Computed values

r2SCAN meta-GGA run on Zn₂GaCr₃Se₈ in R3̄m, rhombohedral finished: electron effective mass m* = 0.24 m₀
r2SCAN meta-GGA run on Zr₆PtC₄ in Cmcm, orthorhombic finished: DOS at EF = 0.29 per eV per atom
r2SCAN meta-GGA run on KFeInH₆ in P312, trigonal finished: occupation n_5p per In atom = 1.7, normalized first moment of the occupied In 5p projected density of states about the VBM = -3.94 eV, occupation n_1s per H atom = 1.2, normalized first moment of the occupied H 1s projected density of states about the VBM = -3.72 eV
r2SCAN meta-GGA run on Y2ZnSe in R-3m finished: volume per atom = 24.6 Å³/atom